{"compound": "Y6BiAs3P2", "space_group": "C2/m", "method": "r2SCAN+rVV10", "B_0 [GPa]": 81}
{"compound": "Y2AuZn", "space_group": "P4/mmm", "method": "r2SCAN meta-GGA", "B_0 [GPa]": 78}
{"compound": "Ca5In6Sc", "space_group": "Immm, orthorhombic", "method": "r2SCAN meta-GGA", "B_0 [GPa]": 42}
{"compound": "Al2CoFeRh2Ti2", "space_group": "P-4m2, tetragonal", "method": "r2SCAN meta-GGA", "B_0 [GPa]": 202}